Within MACE-MPA-0+D3(BJ) (machine-learned potential), CuPt-ordered InGaSb2 (space group R3m) is found to have a formation energy per atom of -0.06 eV atom⁻¹.
strontium zirconate (space group P4mm) was studied in r²SCAN+rVV10, where its calculated E_g equals 3.90 eV.
calcium fluoride (space group Fm-3m) (-0.75% uniaxial strain along [110]) was studied in DFT (r2SCAN), where its lowest optical phonon frequency at Γ (imaginary shown as negative) equals 268.0 cm⁻¹.
HfZrTiO6 (space group P3m1) was studied in mBJ (remark: doubtful), where its electron effective mass equals 2.70 m_e.
BaHgAsF (space group P4/nmm) was studied in SevenNet-l3i5+D3(BJ) (machine-learned potential), where its single-crystal elastic constant C44 equals 16.77 GPa, its Poisson's ratio (Voigt–Reuss–Hill average) equals 0.331, its polycrystalline longitudinal sound velocity equals 3.109 km s⁻¹, its polycrystalline transverse sound velocity equals 1.563 km s⁻¹ and its Debye temperature from elastic constants equals 183.5 K.
CdInAlO4 (space group R3m) was studied in DFT (r2SCAN), where its m_h* (harmonic average over directions) equals 2.753 m_e.
Within PBE0, Ga3AsSb2 (space group Imm2) (+1.8% shear strain between [010] and [001]) is found to have a calculated E_g of 1.33 eV.
Within PW91, a sheet of In2SeS (remark: doubtful) is found to have an electron affinity χ of 4.77 eV.
HfZr2TiO8 (space group I-4) (+1% biaxial strain in the (001) plane) was studied in DFT (r2SCAN), where its volume equals 11.1 A^3/atom.
Within DFT (PBEsol), Ca3Ag3SbPAs (space group P-6) is found to have a volume of 21.2 A^3/atom.
Within DFT (PBEsol), Fe3NiB2 (space group Fmm2) (+2% biaxial strain in the (001) plane) is found to have a density of states within about 0.2 eV of the Fermi energy of 0.786 states/eV per atom, a spin polarization P close to the Fermi level of -20.83 % and a maximum site-projected spin moment of 1.952 μB.
tungsten trioxide (space group P2_1/c) was studied in DFT (PBEsol) (remark: doubtful), where its m_h* (harmonic average over directions) equals 1.830 m_e.
Within MS2, cubic BaMoO3 is found to have a calculated E_g of 0.00 eV.
Within HSE06@PBE, a sheet of GeBi2S2Te2 is found to have a calculated E_g of 0.58 eV.
Within vdW-DF-cx, VRuO4 (space group Cmmm) (+1.2% uniaxial strain along [001]) is found to have a Fermi-level density of states of 0.647 states/eV per atom, an energy relative to the unstrained structure of 1.279 meV/atom and a uniaxial stress σ (positive in tension) of 2.735 GPa.
Si4GeSn3 (space group R3m) (+1.6% biaxial strain in the (0001) plane, other dimensions held) was studied in DFT (r2SCAN), where its density of states within about 0.2 eV of the Fermi energy equals 0.134 states/eV per atom.
FeCo2 (space group P-6m2) (-2.4% biaxial strain in the (0001) plane) was studied in DFT (PBEsol) (remark: doubtful), where its relative change in the (0001) interplanar spacing equals -1.435 %.
zircon-type scandium phosphate (-1% biaxial strain in the (001) plane) was studied in DFT (PBEsol), where its m_h* (harmonic average over directions) equals 2.255 m_e, its energy relative to the unstrained structure equals 1.995 meV/atom and its mean in-plane stress σ_∥ (positive = tensile) equals -2.824 GPa.
MgCdZn2O4 (space group Amm2) (+2.4% biaxial strain in the (001) plane) was studied in GW (G₀W₀@PBEsol), where its calculated E_g equals 1.61 eV.
Sb2Sr2CaFe2O8 (space group I4/mmm) was studied in LDA+U, where its net magnetic moment μ equals 0.50 μ_B/atom.
CsKAgSbCl6 (space group P4_2/mmc) was studied in PET-OMat-S (machine-learned potential), where its single-crystal elastic constant C44 equals 5.39 GPa, its Poisson's ratio (Voigt–Reuss–Hill average) equals 0.346, its polycrystalline longitudinal sound velocity equals 3.083 km s⁻¹, its polycrystalline transverse sound velocity equals 1.494 km s⁻¹ and its Debye temperature from elastic constants equals 158.1 K.
ZrReB4 (space group P-6m2) was studied in DFT-LDA, where its volume equals 9.6 A^3/atom.
YScNi2Ga10 (space group Pmmm) was studied in PET-OMat-S (machine-learned potential), where its volume equals 17.1 A^3/atom.
Within AM05, Ba3SnTa2O9 (space group P6_3/mmc) is found to have a m_h* (harmonic average over directions) of 0.876 m_e.